{"compound": "SrZnC2O6", "space_group": "R-3, rhombohedral", "method": "DFT (r2SCAN)", "hydrostatic bulk modulus [GPa]": 90.0}